Computed values

HLE16 predicts that K2CdSnBr6 (space group R3) has an electron effective mass of 0.45 m_0.
rVV10 gives Sn4TeS7 (space group P3m1) an electron effective mass of 0.41 m_0.